Simulation summary

EDIP (force field) predicts that β-carborundum has an energy relative to the P63mc (form 1) structure of 0.00 meV/atom.
GGA-PBE predicts that 4H-zinc monosulfide (input structure: variant 2 in space group P63mc) has an energy relative to the P63mc (form 1) structure of 0.66 meV/atom.